formula & symmetry & system & functional & result \\
\hline
SnSi4C5 & R3m & -1% biaxial strain in the (0001) plane & DFT-PBE & lattice constant a 3.161 Å; lattice constant c 39.52 Å; density 4.239 g/cm³; mean distance to the nearest neighbour 1.908 Å; shortest distance from Si to its first shell of neighbours 1.848 Å; longest distance from Si to its first shell of neighbours 1.930 Å \\
In$_{6}$SbAs$_{5}$ & #156 & ε_[0001] = -2%, uniaxial & DFT-r2SCAN & lattice constant a 4.395 Å; lattice constant c 21.03 Å; density 5.596 g/cm³; mean distance to the nearest neighbour 2.637 Å; shortest distance from As to its first shell of neighbours 2.610 Å; longest distance from As to its first shell of neighbours 2.663 Å \\
SnMgO2 & P4mm & at 2 GPa & r²SCAN+D3(BJ) & lattice constant a 3.790 Å; lattice constant c 4.448 Å; density 4.548 g/cm³; mean distance to the nearest neighbour 2.028 Å; shortest distance from Mg to its first shell of neighbours 1.979 Å; longest distance from Mg to its first shell of neighbours 1.979 Å \\
Li$_{16}$Sb$_{2}$N$_{8}$O & #148 & pressurized to 9 GPa & DFT-PBE & lattice constant a 5.831 Å; lattice constant c 24.74 Å; density 3.300 g/cm³; mean distance to the nearest neighbour 1.959 Å; shortest distance from Sb to its first shell of neighbours 2.002 Å; longest distance from Sb to its first shell of neighbours 2.004 Å \\